Calculated properties

LaNi2Al5 (Immm), (010) surface, 14.0 Å film | DFT-HSE06 | theoretical band gap 0.0 eV
CaCdPd (Pnma), (010) slab, film 8.6 angstroms in thickness | DFT-HSE06 | theoretical band gap 0.0 eV